1. rutile-type silicon(IV) oxide: PBE+D3(BJ) (remark: doubtful: it includes the strain energy of another functional's geometry) structural energy difference relative to the P6322 form 65.03 meV/atom